## Ag₂Co₂F₇ [I4₁/amd, tetragonal]
r2SCAN+U results
mean Bader basin volume (Ag): 17.7 Å³
mean Bader basin volume (Co): 8.5 Å³
mean Bader basin volume (F): 12.8 Å³

## BaGa₄IrRh₂ [R3̄m, rhombohedral]
r²SCAN results
mean Bader basin volume (Ba): 29.1 Å³
mean Bader basin volume (Rh): 20.6 Å³
mean Bader basin volume (Ir): 18.2 Å³
mean Bader basin volume (Ga): 15.5 Å³

## Pt₂S₂Y₇ [Imm2, orthorhombic]
r²SCAN results
mean Bader basin volume (Y): 18.8 Å³
mean Bader basin volume (Pt): 39.2 Å³
mean Bader basin volume (S): 29.0 Å³

## GaIn₂Ir₂ [Immm, orthorhombic]
r²SCAN results
mean Bader basin volume (Ir): 21.4 Å³
mean Bader basin volume (In): 16.9 Å³
mean Bader basin volume (Ga): 12.8 Å³

## NbICl3 [Immm]
r2SCAN+rVV10 results
mean Bader basin volume (Nb): 12.8 Å³
mean Bader basin volume (I): 39.6 Å³
mean Bader basin volume (Cl): 29.6 Å³

## BBi₃S₆ [Cmc2₁, orthorhombic]
r²SCAN results
mean Bader basin volume (Bi): 22.3 Å³
mean Bader basin volume (B): 4.1 Å³
mean Bader basin volume (S): 27.0 Å³

## C₄NbSc₂Ta [P2/m, monoclinic]
r²SCAN results
mean Bader basin volume (Sc): 8.9 Å³
mean Bader basin volume (Ta): 10.9 Å³
mean Bader basin volume (Nb): 10.8 Å³
mean Bader basin volume (C): 13.6 Å³

## NbNiCuAl [F-43m]
r²SCAN results
mean Bader basin volume (Nb): 14.0 Å³
mean Bader basin volume (Ni): 16.4 Å³
mean Bader basin volume (Cu): 15.3 Å³
mean Bader basin volume (Al): 8.4 Å³

## Nb₃P₂ [Pnma, orthorhombic]
r²SCAN results
mean Bader basin volume (Nb): 14.5 Å³
mean Bader basin volume (P): 18.1 Å³

## CGeSiY₄ [Cmcm, orthorhombic]
r²SCAN results
mean Bader basin volume (Y): 16.7 Å³
mean Bader basin volume (Ge): 40.8 Å³
mean Bader basin volume (Si): 41.0 Å³
mean Bader basin volume (C): 17.3 Å³

## Cs2SrPbF6 [Fm-3m]
r²SCAN results
mean Bader basin volume (Cs): 37.6 Å³
mean Bader basin volume (Sr): 16.5 Å³
mean Bader basin volume (Pb): 20.9 Å³
mean Bader basin volume (F): 18.1 Å³

## C₂₂H₁₂S₄ [C2/c, monoclinic]
r2SCAN+rVV10 results
mean Bader basin volume (C): 11.0 Å³
mean Bader basin volume (H): 6.9 Å³
mean Bader basin volume (S): 23.9 Å³

## CoFeZr [Imma, orthorhombic]
r²SCAN results
mean Bader basin volume (Zr): 14.1 Å³
mean Bader basin volume (Fe): 14.2 Å³
mean Bader basin volume (Co): 15.0 Å³

## BaMg6Zn6 [Immm]
r²SCAN results
mean Bader basin volume (Ba): 27.4 Å³
mean Bader basin volume (Mg): 8.9 Å³
mean Bader basin volume (Zn): 27.9 Å³

## CeP2 [Cc]
r²SCAN results
mean Bader basin volume (Ce): 20.2 Å³
mean Bader basin volume (P): 23.2 Å³

## RuIr5 [P4/mmm]
r²SCAN results
mean Bader basin volume (Ru): 12.7 Å³
mean Bader basin volume (Ir): 14.3 Å³

## Ag₅F [Cmmm, orthorhombic]
r²SCAN results
mean Bader basin volume (Ag): 17.3 Å³
mean Bader basin volume (F): 10.8 Å³

## CuAl [I41/amd]
r²SCAN results
mean Bader basin volume (Cu): 15.8 Å³
mean Bader basin volume (Al): 10.5 Å³

## CoLiO₃Rb [Cmcm, orthorhombic]
r2SCAN+U results
mean Bader basin volume (Rb): 21.1 Å³
mean Bader basin volume (Li): 3.3 Å³
mean Bader basin volume (Co): 7.8 Å³
mean Bader basin volume (O): 14.2 Å³

## V₅W₁₁ [P4/mmm, tetragonal]
r²SCAN results
mean Bader basin volume (V): 10.1 Å³
mean Bader basin volume (W): 17.2 Å³

## Ba₃Bi₇Pt₂ [P2/m, monoclinic]
r2SCAN+rVV10 results
mean Bader basin volume (Ba): 28.3 Å³
mean Bader basin volume (Pt): 27.4 Å³
mean Bader basin volume (Bi): 34.7 Å³

## C₁₁H₉F₂NO₃ [P2₁, monoclinic]
r2SCAN+rVV10 results
mean Bader basin volume (C): 8.6 Å³
mean Bader basin volume (H): 5.5 Å³
mean Bader basin volume (O): 17.6 Å³
mean Bader basin volume (N): 11.1 Å³
mean Bader basin volume (F): 15.8 Å³

## FePt3 [P63/mmc]
r²SCAN results
mean Bader basin volume (Fe): 9.5 Å³
mean Bader basin volume (Pt): 16.5 Å³

## CoGe₃Y [I4mm, tetragonal]
r²SCAN results
mean Bader basin volume (Y): 15.7 Å³
mean Bader basin volume (Co): 14.4 Å³
mean Bader basin volume (Ge): 19.1 Å³